Simulation summary

When ordered In0.75Ga0.25Te0.25Se0.25S0.5 [Pm, monoclinic] is calculated with r²SCAN, the calculated density is 5.272 g/cm^3, the mean nearest-neighbour distance is 2.554 angstrom, the lattice parameter a is 4.970 angstrom, the cell length b is 4.046 angstrom, the c-axis length is 10.73 angstrom and the conventional unit-cell parameter β is 90.20 degrees.

When ordered Mg0.5Hg0.5Se0.25Te0.75 [P-4m2, tetragonal] is calculated with PET-OMat-S (machine-learned potential), the E_f is -0.52 eV atom⁻¹.

We ran HSEsol on Zn4GeSe5 [I4, tetragonal] (remark: without LO-TO splitting) and found that its maximum zone-center phonon frequency (no LO-TO splitting) is 204 cm-1.

We ran PBEsol on Y2InSe [R-3m, rhombohedral] and found that its single-crystal elastic constant C13 is 60.67 GPa, its single-crystal elastic constant C33 is 96.41 GPa, its single-crystal elastic constant C44 is 57.40 GPa, its directionally averaged bare plasma frequency is 3.663 eV, its intraband plasma energy for polarisation parallel to the basal plane is 3.724 eV and its c-axis Drude plasma frequency is 3.536 eV.

When CdTlPSe [R3m, rhombohedral] (on the lattice of CdInPSe) is calculated with HSE06, the calculated minimum direct energy gap is 0.411 eV.

When CuAuCdGeTe4 [I-4] is calculated with optB88-vdW, the E_f is -0.03 eV atom⁻¹.

We ran DD-r²SCANH on YSeCl [F-43m] (on the lattice of LaSeCl) and found that its calculated electronic band gap is 3.96 eV.

When ZrMo2B2 [I4/mmm, tetragonal] (on the lattice of ZrV2B2) is calculated with LDA+SOC, the DOS within ~0.2 eV of EF is 0.288 states/eV per atom.